Simulation summary

According to r²SCAN, KV4O8 (space group I4/m) has a formation energy from the elements of -2.6 eV/atom. As measured, LaTe (Fm-3m) has a formation enthalpy of -279.2 kJ/mol (298 K, Knudsen effusion mass spectrometry). According to r2SCAN+rVV10, LaTe (space group P63/mmc) has a formation energy from the elements of -1.8 eV/atom. As measured, CrF2 (P21/c) has a formation enthalpy of -778.2 kJ/mol (298.15 K). According to r2SCAN+U, chromous fluoride (space group C2/m) has a formation energy from the elements of -2.6 eV/atom. At the r²SCAN level, VMoB4 (space group R-3m) shows a formation energy from the elements of -0.6 eV/atom. According to r2SCAN+U, Zn2FeO3 (space group Cmc2_1) has a formation energy from the elements of -1.6 eV/atom. At the r²SCAN level, BaCuScSe3 (space group Cmcm) shows a formation energy from the elements of -1.7 eV/atom. According to HSEsol, silver tetrachloropalladate(II) (space group C2/m) has a formation energy from the elements of -0.6 eV/atom. According to r²SCAN, ThCuGa (space group P6_3/mmc) has a formation energy from the elements of -0.5 eV/atom. According to r²SCAN, LiCaVO4 (space group Cmcm) has a formation energy from the elements of -2.9 eV/atom. At the r²SCAN level, Cs2IO4(O2) (space group Cmmm) shows a formation energy from the elements of -0.8 eV/atom. At the r2SCAN+rVV10 level, AgScTiSe4 (space group Imma) shows a formation energy from the elements of -1.3 eV/atom. At the r²SCAN level, Re5Os3Pd4 (space group R3m) shows a formation energy from the elements of -0.1 eV/atom. According to r²SCAN, V9Ir3Si4 (space group I-42m) has a formation energy from the elements of -0.6 eV/atom. According to r²SCAN, AcNbO4 (space group Cmc2_1) has a formation energy from the elements of -3.4 eV/atom. At the r2SCAN+U level, BeCo2OF4 (space group I4_1/amd) shows a formation energy from the elements of -2.4 eV/atom. At the HSE level, RbKNb2O6 (space group Imm2) shows a formation energy from the elements of -2.5 eV/atom. According to PBE0, NdBO3 (space group P-1) has a formation energy from the elements of -3.2 eV/atom. According to r2SCAN+rVV10, Sc2Br3 (space group C2/m) has a formation energy from the elements of -1.6 eV/atom. At the GGA-PBEsol level, Ta2MoOs (space group Fm-3m) shows a formation energy from the elements of -0.4 eV/atom. According to r2SCAN+U, Na2Fe2MoO5 (space group P2_1) has a formation energy from the elements of -1.8 eV/atom. At the r²SCAN level, β-iron(II) hydroxychloride shows a formation energy from the elements of -1.2 eV/atom. At the r²SCAN level, YMnIn (space group P6_3/mmc) shows a formation energy from the elements of -0.4 eV/atom. According to GGA-PBE, KFeAlH6 (space group F-43m) (spin polarization neglected) has a formation energy from the elements of 0.2 eV/atom. According to r²SCAN, BaLuO2Cl (space group Pnma) has a formation energy from the elements of -3.2 eV/atom. According to r2SCAN+U+rVV10, MnPdCl6 (space group R-3) has a formation energy from the elements of -0.9 eV/atom. At the GGA-PBE level, KNaMgTe2 (space group C2/m) shows a formation energy from the elements of -1.0 eV/atom. According to GGA-PBE, Cs5I4Cl (space group R-3m) has a formation energy from the elements of -1.7 eV/atom. According to r²SCAN, BaZn (space group Pm-3m) has a formation energy from the elements of -0.2 eV/atom. According to HSE, Sr6Lu17AuO32 (space group Pm) has a formation energy from the elements of -3.3 eV/atom. According to r²SCAN, La2CdBi4 (space group I-4m2) (spin polarization neglected) has a formation energy from the elements of -0.7 eV/atom. According to r²SCAN, FrRaBiThO6 (space group F-43m) has a formation energy from the elements of -2.4 eV/atom. At the GGA-PBE level, Sr2S (space group P-3m1) shows a formation energy from the elements of -1.3 eV/atom.